At the RPBE//rev-vdW-DF2 level, the elementary step CNH₂* + * → NH₂* + C* on Mo(111) (remark: not checked against measurements) shows a reaction energy (each species adsorbed separately) of -0.63 eV.

According to optB88-vdW//rev-vdW-DF2, the reaction CCN* → CN* + C* on Al-terminated Al3Ti(110) (remark: not checked against measurements) has a reaction energy (each species adsorbed separately) of 1.19 eV.

According to HSE06-D3(BJ)//r2SCAN+rVV10, the reaction [C4H9O3P]H* + Hf(NMe2)4 → [C4H9O3P]Hf(NMe2)3* + HNMe2 (Hf(NMe2)4 = tetrakis(dimethylamido)hafnium) at a full inhibitor layer of butylphosphonic acid (bound by BuPO3H2 + OH* → PC4H10O3* + H2O; 4.7 per nm²) on amorphous Ta₂O₅ surface with an OH density of 4.7 nm⁻² (1.27 nm² supercell) (remark: not checked against measurements; one patch of a glass that a learned potential made; the slab has a lower form) has a reaction energy (from the separated reactants to the adsorbed products) of 0.53 eV.

At the optB88-vdW//rev-vdW-DF2 level, the reaction CH3OH* → CH3O* + H* on Co(0001) (remark: not checked against measurements) shows a reaction energy (each species adsorbed separately) of -0.78 eV.

According to RPBE//rev-vdW-DF2, the loss of one N atom from adsorbed HCN to the Al/Ni-terminated NiAl(110) surface, leaving CH* and N* (remark: not checked against measurements) has a reaction energy (each species adsorbed separately) of -0.03 eV.

At the r2SCAN+rVV10//rev-vdW-DF2 level, NHNH(ads) → 2 NH(ads) on Ru(0001) (remark: not checked against measurements) shows a reaction energy (each species adsorbed separately) of -2.42 eV.

At the rev-vdW-DF2 level, the CH(a) + O(a) → OH(a) + C(a) step at the tungsten (110) surface (remark: not checked against measurements) shows a reaction energy (each species adsorbed separately) of 1.39 eV.

At the r2SCAN+rVV10 level, the reaction Cl* + SiMe3* → SiMe3Cl (ligand's removal by a reducing agent's fragment; following SiMe3Cl → SiMe3* + Cl*; the grafted Si is bonded to one Ir of the surface) on bare Ir(111) facet (1.02 nm² surface cell) (remark: not checked against measurements) shows a reaction energy (to the separated products) of 1.45 eV, a reaction energy (to the adsorbed products, before desorption) of 0.69 eV and a desorption energy of the gaseous product of 0.76 eV.

At the r2SCAN+rVV10 level, the etch step (*Si)SiF3 → *SiF + SiF2(g) (SiF2 leaving; once the site has reacted with 2 HF) on H-terminated Si(111) with one H per top-layer Si atom (1.15 nm² surface cell) (remark: this method missed its lab check on desorption) shows a reaction energy (to the separated products) of 2.18 eV and a desorption energy of the gaseous product of 0.40 eV.

At the r2SCAN+rVV10//rev-vdW-DF2 level, the reaction Rh(acac)(cod)* + O* → Rh(acac)* + cyclo[CH(O)CH2CH2CHCHCH2CH2CH]* on Rh(211) (acac: acetylacetonate, cod: 1,5-cyclooctadiene) (remark: this method puts whole depositions too far uphill; the slab's lower magnetic state isn't used) shows a reaction energy (each species adsorbed separately) of -0.44 eV.

At the rev-vdW-DF2 on r2SCAN+rVV10 geometries level, the reaction Si-CH3 + H2O → Si-OH + CH4 of one molecule with one Si-CH3 bond in amorphous organosilicate dielectric (SiCOH) averaging 0.67 methyl groups per silicon atom (simulated as Si₂₇C₁₈O₄₅H₅₄) (avg. over 3 typical bond sites) (remark: the same calculation in r2SCAN+rVV10 missed its lab check on reaction energies; the glass is a bond-switching model) shows a reaction energy (from the free gas and the empty glass, with the by-product removed to the gas, negative if favourable) of -1.08 eV.

According to rev-vdW-DF2, loss of one H atom from adsorbed Si₃H₈ to the surface, forming SiH₃SiHSiH₃* and H*, on Si-terminated Mo₃Si(110) (remark: not checked against measurements; an adsorbate has partly split) has a reaction energy (each species adsorbed separately) of -0.19 eV.

At the rev-vdW-DF2 level, the transformation of surface-bound MoO₂(NH₃)Br₂ into surface-bound MoO₂(HBr)(NH₂)Br on the Mo/N-terminated (001) facet of β-phase Mo₂N (remark: this method puts whole depositions too far uphill) shows a reaction energy (each species adsorbed separately) of 1.36 eV.

According to rev-vdW-DF2, *Ta(NH₃)F₂ → *Ta(NH₂)(HF)F on ε-TaN(101̄1) (N-terminated) (remark: this method puts whole depositions too far uphill) has a reaction energy (each species adsorbed separately) of 1.20 eV.

According to optB88-vdW//rev-vdW-DF2, the decomposition of surface-bound OOH to surface-bound O₂ and hydrogen adatom on Cu(111) (remark: not checked against measurements) has a reaction energy (each species adsorbed separately) of 0.51 eV.

According to RPBE//rev-vdW-DF2, cleavage of a bond to Cl in SiCl₃N(C(CH₃)(NCH₃))(CH₃)* forming SiCl₂N(C(CH₃)(NCH₃))(CH₃)* and Cl* on δ-Ni₂Si(100) with Ni termination (lattice constants b < a < c) (remark: not checked against measurements; a lower, chelated state may have been missed) has a reaction energy (each species adsorbed separately) of -1.22 eV.

According to HSE06-D3(BJ)//r2SCAN+rVV10, the reaction MoCl5 → MoCl4* + Cl* at a full inhibitor layer of butanethiol (bound by BuSH → C4H9S* + H*; 0.8 per nm²) on bare amorphous HfO2 (1.19 nm² cell) (remark: not checked against measurements; one patch of a glass that a learned potential made) has a reaction energy (from the separated reactants to the adsorbed products) of -3.30 eV.

At the HSE06-D3(BJ)//r2SCAN+rVV10 level, the reaction Cl* + H* → HCl(g) (recombinative desorption) at neighbouring atoms of two dimers in one row (Ge-Cl and Ge-H) on otherwise H-terminated Ge(001)-(2×1) with one C atom as the dimer partner of the first atom (2.56 nm² surface cell) (remark: not checked against measurements) shows a reaction energy (to the separated products) of 2.43 eV.

At the HSE06-D3(BJ)//r2SCAN+rVV10 level, the reaction O-H* + Hf(NMe2)4 → O-Hf(NMe2)3* + HNMe2 (Hf(NMe2)4 = tetrakis(dimethylamido)hafnium) at a full inhibitor layer of butyltrihydroxysilane (bound by Si(nBu)(OH)3 + H* → SiC4H11O2* + H2O; 2.8 per nm²), less one molecule per cell, on amorphous SiO₂ surface with an OH density of 4.1 nm⁻² (1.45 nm² supercell) (remark: not checked against measurements; one patch of a glass that a learned potential made; the slab has a lower form) shows a reaction energy (from the separated reactants to the adsorbed products) of -2.54 eV and a reaction energy (from the separated reactants to the separated products) of -1.91 eV.

At the RPBE//rev-vdW-DF2 level, surface decomposition of AlH₃I* to AlH₂I* + H* on the Al termination of θ-CuAl₂(001) (remark: this method puts whole depositions too far uphill) shows a reaction energy (each species adsorbed separately) of 0.27 eV.

At the r2SCAN+rVV10 level, the reaction Hf(OtBu)4 → Hf(OtBu)3* + OtBu* (Hf(OtBu)4 = tetrakis(tert-butoxo)hafnium) on amorphous Al₂O₃ surface with an OH density of 7.2 nm⁻² (2.22 nm² supercell) (remark: not checked against measurements; one patch of a glass that a learned potential made; other bonds change too; the slab has a lower form) shows a reaction energy (from the separated reactants to the adsorbed products, with the surface annealed) of -2.06 eV.

At the r2SCAN+rVV10//rev-vdW-DF2 level, the cleavage of adsorbed SiH₂F into adsorbed SiHF and one H adatom on the Si-terminated (021) face of TiSi₂ in the C49 structure (lattice constants ordered a < c < b) (remark: not checked against measurements) shows a reaction energy (each species adsorbed separately) of -0.25 eV.

At the RPBE//rev-vdW-DF2 level, N₂* dissociation to 2 N* on Ni(111) (remark: not checked against measurements) shows a reaction energy (each species adsorbed separately) of 0.50 eV.

According to rev-vdW-DF2//r2SCAN+rVV10, the reaction O-H* + Ru(EtCp)2 → O-Ru(EtCp)* + EtCpH (Ru(EtCp)2 = bis(ethylcyclopentadienyl)ruthenium) on TiN(111) surface with a full O monolayer at bulk-continuation N sites, one in three O present as O-H (0.93 nm² supercell) (remark: not checked against measurements) has a reaction energy (from the separated reactants to the adsorbed products) of 0.71 eV, a reaction energy (from the separated reactants to the separated products) of 1.05 eV and a desorption energy of the gaseous product of 0.33 eV.

At the RPBE//rev-vdW-DF2 level, the elementary step Al(CH₃)Br* → Al(CH₃)* + Br* on the Al-terminated (110) surface of γ-TiAl (remark: this method puts whole depositions too far uphill) shows a reaction energy (each species adsorbed separately) of 0.05 eV.

At the RPBE//rev-vdW-DF2 level, the reaction NbH(Cp)* → NbH* + (Cp)* on Si-terminated NbSi2(10-12) (remark: this method puts whole depositions too far uphill; the surface itself rearranges) shows a reaction energy (each species adsorbed separately) of 2.40 eV.

At the optB88-vdW//rev-vdW-DF2 level, the loss of one F atom from adsorbed CH₃F to the Co/Si-terminated CoSi(100) surface, leaving CH₃* and F* (remark: not checked against measurements) shows a reaction energy (each species adsorbed separately) of -1.72 eV.

At the r2SCAN+rVV10 level, the reaction Si-CH3 + NH3 → Si-NH2 + CH4 of one molecule with one Si-CH3 bond in organosilicate glass (SiCOH) with one methyl group to three Si (modelled as Si30C10O55H30) (at one 1.83 Å bond picked as typical, with the attacked Si bonded to 3 O and 1 C, and the leaving C to 3 H and 1 Si at angles of 110°, 111° and 111° to the bond) (remark: this method missed its lab check on reaction energies; the glass is a bond-switching model) shows a reaction energy (from the free gas and the empty glass, with the by-product removed to the gas, negative if favourable) of -0.66 eV.